Calculated properties

With DFT-HSE06, we obtain for tetragonal ordered CdS<sub>0.5</sub>Se<sub>0.5</sub> in P-4m2, #115 (+3% biaxial strain in the (110) plane) a theoretical lowest direct bandgap of 1.574 eV.
With DFT-PBEsol, we obtain for orthorhombic YBa in Cmmm, #65 an average volume per atom of 39.5 Å^3/atom.
Calculations on orthorhombic Ni<sub>3</sub>Pd<sub>2</sub>CoAs<sub>3</sub> in Amm2, #38 with DFT-r2SCAN yield an enthalpy of formation of -0.24 eV/atom.
With DFT-PBEsol, we obtain for trigonal Ga<sub>2</sub>Cu<sub>2</sub>TiMg in P-3m1, #164 an average volume per atom of 14.9 Å^3/atom.
Calculations on cubic TlLi<sub>2</sub>P in Fm-3m, #225 with DFT (LDA) (remark: without LO-TO splitting) yield a highest-frequency Γ mode without LO–TO splitting of 288 1/cm.
With DFT-PBEsol, we obtain for rhombohedral CdNa<sub>4</sub>N<sub>2</sub> in R-3m, #166 (remark: doubtful: the gap is so narrow that the bands may be inverted) a hole eff. mass (directional harmonic avg.) of 2.412 m0.
With PBEsol+SOC, we obtain for cubic MgBa<sub>2</sub>SeO<sub>6</sub> in Fm-3m, #225 (remark: doubtful) a hole eff. mass (directional harmonic avg.) of 1.337 m0.
Calculations on tetragonal Sn<sub>4</sub>NiPd in P4/mmm, #123 with DFT (LDA) yield a lowest Γ-point phonon frequency excluding acoustic modes (imaginary reported as negative) of 72.65 1/cm.